## orthorhombic BiPbO2Cl (Cmcm, #63)
r2SCAN meta-GGA results
high-frequency dielectric constant ε∞: 5.21
lowest zone-center optical phonon frequency: 68 cm^-1
highest optical phonon frequency for q → 0 including the nonanalytic term: 561 cm^-1
mean polar phonon frequency: 100 cm^-1